Computed values

r2SCAN+rVV10 predicts that the reaction Mo(CO)6 → Mo(CO)5* + CO at a full inhibitor layer of 1,3-dimethylimidazol-2-ylidene (bound by IMe + H* → C5H9N2*; 0.7 per nm²) on amorphous SiO2 with 4.1 OH per nm² (1.45 nm² cell) (remark: an unconfirmed saddle; one patch of a glass that a learned potential made; the slab has a lower form) has a Mo–O distance between the reacting atoms in the transition state of 2.64 angstrom and a Mo–C distance between the reacting atoms in the transition state of 2.64 angstrom.

r2SCAN+rVV10 gives the reaction Mo(CO)6 → Mo(CO)5* + CO at a full inhibitor layer of benzenethiol (bound by PhSH + OH* → C6H5S* + H2O; 2.7 per nm²) on OH-terminated amorphous Al2O3 (7.2 OH nm⁻²) (surface cell area 1.11 nm²) (remark: an unconfirmed saddle; one patch of a glass that a learned potential made; the slab has a lower form) a Mo–O distance between the reacting atoms in the transition state of 2.78 angstrom and a Mo–C distance between the reacting atoms in the transition state of 2.71 angstrom.

r2SCAN+rVV10 gives the reaction [C2F3O2]* + Mo(CO)6 → [C2F3O2]Mo(CO)5* + CO at a full inhibitor layer of CF3COOH (bound by CF3COOH + NH2* → C2O2F3* + NH3; 3.4 per nm²), less one molecule per cell, on non-crystalline Si3N4 with 4.3 surface NH2 and 4.3 surface NH per square nanometer (surface cell area 1.16 nm²) (remark: one patch of a glass that a learned potential made; the slab has a lower form) a Mo–O distance between the reacting atoms in the transition state of 2.73 angstrom and a Mo–C distance between the reacting atoms in the transition state of 3.00 angstrom.

r2SCAN+rVV10 gives the reaction MoO2Cl2 → MoOCl2* + O* at a full inhibitor layer of trimethoxy(propyl)silane (bound by Si(nPr)(OMe)3 → SiC6H15O3* + ½ H2; 1.9 per nm²) on clean ruthenium (0001) surface (surface cell area 1.57 nm²) (remark: the inhibitors move aside, over an unknown barrier) a Mo–O distance between the reacting atoms in the transition state of 2.15 angstrom, a Mo–Ru distance between the reacting atoms in the transition state of 2.43 angstrom and an O–Ru distance between the reacting atoms in the transition state of 2.05 angstrom.

r2SCAN+rVV10 predicts that the reaction MoOF4 → MoF4* + O* at a full inhibitor layer of aniline (bound by aniline → C6H6N* + ½ H2; 2.6 per nm²) on clean molybdenum (110) surface (surface cell area 1.54 nm²) (remark: an unconfirmed saddle) has a shorter forming-or-breaking Mo-O distance at the TS of 2.07 angstrom and a d_long(Mo-O) of the reacting pairs at the TS of 2.93 angstrom.